DFT results

Compound & Space group & System & Method & Remark & Result \\
\hline
hydrogenated amorphous silicon carbon nitride (SiCN:H) with 39 at.% H (model composition Si36N22C28H54) & - & one N2 molecule, at one cell's bottleneck, centred 1.94 Å from the nearest atom of the undisturbed glass, closest contact N to H 2.20 Å & PBE0-D3(BJ) on r2SCAN+rVV10 geometries & not checked against measurements; the glass is a bond-switching model; a lower path may be missing & E_TS − E_gas for permeation (TS: highest point of the easiest path through the glass, gas: free-gas reference state) 0.46 eV; diffusion activation energy E_D (maximum along the most favourable pathway through the glass, measured from the most stable site) 0.60 eV \\
amorphous In–Ga mixed oxide, In:Ga = 1:1 in at.% & - & - & r²SCAN & a learned potential made the glass & O coordination number distribution, CN = 2 0 %; O coordination number distribution, CN = 3 67 %; O coordination number distribution, CN = 4 32 %; O coordination number distribution, CN = 5 0 % \\
an isolated pair of neutral In and Ba atoms & - & lowest electronic state found, spin-unrestricted & scalar-relativistic r2SCAN & spin-contaminated, so the true ground state's may differ & number of spin-up minus spin-down electrons with the atoms 0.6 Å apart 1; number of spin-up minus spin-down electrons with the atoms 0.9 Å apart 1 \\
ZnF2 (110) & - & reaction Zn(OCH3)* + F* + Si(CH3)3(OCH3)(g) → Zn(OCH3)2* + SiF(CH3)3(g) at a top Zn atom (originally bonded to 5 F), 1.65 nm² cell & HSE06-D3(BJ)//r2SCAN+rVV10 & not checked against measurements & energy of reaction for ligand uptake -0.33 eV \\
CCHCHC(CH)CHC* + O* → CCHCHC(C)CHC* + OH* step on the (111) surface of Rh & - & - & harmonic transition-state theory on optB88-vdW//rev-vdW-DF2 & the same calculation in rev-vdW-DF2 missed its lab check on barriers & log10 k_fwd (s⁻¹ per site, unit coverages) at 200 °C -0.1; log10 k_fwd (s⁻¹ per site, unit coverages) at 300 °C 2.4; log10 k_fwd (s⁻¹ per site, unit coverages) at 400 °C 4.1; base-10 logarithm of the per-site reverse rate constant in s⁻¹ at 300 °C and unit coverages 2.4 \\
diamond cubic Si & Fd-3m & vanadium interstitial, net spin 3 μB at charge +2 and 4 μB at charge +1 & HISS & this level is far from its measurements; such values missed their lab check & relaxation energy in charge state +2, from the equilibrium geometry of charge state +1 0.02 eV; Huang–Rhys factor in charge state +2, starting from the geometry of charge state +1 0.54; effective vibrational quantum ħΩ at charge +2 along the generalized coordinate Q between charge states +2 and +1 32 meV; relaxation energy in charge state +1, from the equilibrium geometry of charge state +2 0.02 eV; Huang–Rhys factor in charge state +1, starting from the geometry of charge state +2 0.54; effective vibrational quantum ħΩ at charge +1 along the generalized coordinate Q between charge states +2 and +1 32 meV \\
amorphous multicomponent oxide with In, Ga and Zn cations in a mole ratio of 2:3:1 & - & In atom (neighbours O at 2.10, 2.11, 2.16, 2.18 and 2.22 Å; nearest metal Ga at 3.14 Å; 2.83 Å from the defect) at interstitial H (charge 0; as H on metal; nearest metals Zn at 1.9 Å, Zn at 1.9 Å, In at 2.8 Å, In at 3.0 Å and Ga at 3.2 Å) & LAK on r2SCAN geometries & a learned potential made the glass; this form is never the stable one in HSE06 & s-orbital spin population in the atom's PAW sphere -0.001 electrons; spin-up minus spin-down p occupancy of the atom's PAW sphere -0.001 electrons; spin-up minus spin-down d occupation in the atom's PAW sphere 0.001 electrons \\
a-SiO2 slab with 4.1 surface OH per nm² & - & reaction O-[C4H12NSi]* + CoCp2 → O-Co(C5H5)* + [C4H12NSi]C5H5 (CoCp2 = bis(cyclopentadienyl)cobalt) at a full inhibitor layer of bis(dimethylamino)dimethylsilane (bound by SiMe2(NMe2)2 + H* → SiC4H12N* + C2H7N; 2.1 per nm²), 1.45 nm² cell, gas at 10 Pa & transition-state theory on HSE06-D3(BJ)//r2SCAN+rVV10 & not checked against measurements; from a constrained structure, not a true saddle; its electronic state is in doubt; one patch of a glass that a learned potential made; the final products' energy is unknown; the slab has a lower form; with estimated vibrations & log10 of the site-normalised net rate (s⁻¹) at 150 °C, parallel reactions not considered -40.0; log10 of the site-normalised net rate (s⁻¹) at 250 °C, parallel reactions not considered -32.5; log10 of the site-normalised net rate (s⁻¹) at 350 °C, parallel reactions not considered -27.4 \\
isolated AlN(0001) slab of 3 cation planes built from the P6_3mc wurtzite phase & - & 2×2 cell, with 3 × (F⁻ added on the positive face and H⁺ added on the negative face) per 33 Å² cell & one-shot HSE06 on r2SCAN+rVV10 orbitals and geometries & not checked against measurements; sensitive to the arrangement of H; the k-mesh can miss a band edge & surface ionization energy at the positive end of the polarization 9.56 eV; ionization energy (IE) at the face with negative polarization charge 4.90 eV; depth of the conduction band minimum below the vacuum level of the positive polar face 5.47 eV; electron affinity (negative polarization face) 0.81 eV; theoretical electronic band gap (counting any surface states) 4.09 eV \\
amorphous InGaZnO4 of low density (4.75 g/cm³) & - & Zn atom (neighbours O at 1.83, 1.90 and 2.06 Å; nearest metal In at 2.86 Å), defect-free, quenched sample 6 & r2SCAN ΔSCF & not checked against measurements; a learned potential made the glass & core-electron binding energy shift ΔCEBE of Zn 2p from the Zn mean in the defect-free film 0.51 eV \\
dissociative ionization of gaseous RuHCl2 into RuHCl + Cl⁺ + 2 e⁻ by electron impact & - & - & B2GP-PLYP-D3(BJ)//ωB97X-D3(BJ) & not checked against measurements; a ground state's spin is unsure & thermodynamic threshold energy at 0 K 16.73 eV \\
the gas-phase dissociative electron attachment e⁻ + La(tBu)Cl2 → La(tBu)Cl⁻ (rearranged) + Cl & - & - & ωB97M-V//ωB97X-D3(BJ) & not checked against measurements & thermodynamic threshold energy at 0 K 4.56 eV \\
Mo(110) (clean surface) & - & Mo(CO)6 adsorbed on a full inhibitor layer of butanethiol (bound by BuSH → C4H9S* + ½ H2; 5.9 per nm²), 1.54 nm² cell & optB88-vdW//r2SCAN+rVV10 & not checked against measurements & adsorption energy for molecular (undissociated) adsorption, negative if favourable -0.49 eV \\
atomically adsorbed nitrogen on bare β-Ga2O3(010) & - & coverage 0.73 per nm² & RPBE-D3//r2SCAN+rVV10 & not checked against measurements; the surface is metastable, as it has a lower form; a bond of the surface opens & adsorption energy (negative if bound) -2.49 eV; adsorption energy with respect to 1/2 N2(g) 2.57 eV \\
Si segregant at the Ti-terminated Ru(0001)/TiN(111) coincidence interface & - & one solute atom per 1.01 nm², matched at 16:13 surface cells, rotated by 13.9°, TiN strained by 0.3% and 0.3% & GGA-PBEsol & the same calculation in r2SCAN missed its lab check; an idealized interface, with no sites tried inside the TiN; the conductor would break within itself first & Rice-Wang strengthening energy per solute atom (positive = strengthening, negative = embrittling), solute remaining on the TiN surface 0.74 eV \\
clean Si(001)-(2×1) surface with a nearby P atom in the nearest equivalent top site without a bond to the reaction site & - & reaction GeH4(g) → GeH3* + H* (dissociative adsorption) at the two atoms of one dimer (bare Si and bare Si), 2.36 nm² cell & r2SCAN+rVV10 & - & d(Ge-Si) of the new bond, product 2.37 Å; d(H-Si) of the new bond, product 1.49 Å \\